Computed values

Crystal; Space group; Case; Method; Remark; e²Qq/h of ¹¹⁵In [MHz]; Local spin population from Voronoi analysis [electrons]
IGZO (InGaZnO₄); No. 10; Zn-Zn pair (ZnGa–ZnGa), Ga and Zn ordered in rows, charge +1, spin 3/2, about Cs symmetry, nucleus: In with 6 O at 2.15 to 2.23 Å, 6.59 Å from the atom with the most spin; PBEsol on HSE06 geometries; a mean over unlike nuclei or directions; 177; 0.000
bixbyite indium oxide; -; N-F pair (NO–FO), charge +1, spin 1/2, about C1 symmetry, nucleus: In with 5 O at 2.17 to 2.21 Å and 1 N at 2.21 Å, 2.21 Å from the atom with the most spin; PBEsol on HSE06 geometries; -; 160; -0.002